First-principles data

We ran r²SCAN+rVV10 on hexagonal Ti2AlB2 [P-6m2] and found that its magnetization M is 0.00 μB per atom.